Simulation summary

| Compound | Functional | Result |
|---|---|---|
| Zn in place of one Al atom in the top plane of the Al/Ru-terminated RuAl(110) surface | rev-vdW-DF2 | signed vertical distance of Zn above the clean slab's top atoms 0.14 Å; deviation of the zinc atom from the regular lattice position 0.14 Å; distance between Zn and the closest Ru atom 2.61 Å; distance between Zn and the closest Al atom 2.98 Å; Bader charge on Zn 0.17 e; maximum displacement of the host atoms 0.03 Å |
| substitutional Zn impurity at a lattice site 5.4 Å beneath the (100) surface of Cu | rev-vdW-DF2 | signed vertical distance of Zn above the clean slab's top atoms -5.33 Å; deviation of the zinc atom from the regular lattice position 0.03 Å; distance between Zn and the closest Cu atom 2.56 Å; Bader charge on Zn 0.22 e; maximum displacement of the host atoms 0.07 Å |